Compound & Symmetry & Case & Theory & Separation of the gallium–arsenic neighbours most extended by the load when sheared to 17.5% strain [Å] & Separation of the gallium–arsenic neighbours most extended by the load when sheared to 21% strain [Å] & Separation of the gallium–arsenic neighbours most extended by the load when sheared to 24.5% strain [Å] & Separation of the gallium–arsenic neighbours most extended by the load when sheared to 28% strain [Å] & Separation of the gallium–arsenic neighbours most extended by the load when sheared to 31.5% strain [Å] & Separation of the gallium–arsenic neighbours most extended by the load when sheared to 35% strain [Å] \\
\hline
GaAs & F$\bar{4}$3m, no. 216 & shear plane (111), shear direction [1$\bar{1}$0], remaining stresses zero & r2SCAN & 2.488 & 2.502 & 2.516 & 2.531 & 2.546 & 2.562 \\